DFT results

Calculations on Ca2In2As2Te (P63/mmc) with DFT-HSE06 yield a computed VBM–CBM gap of 0.76 eV.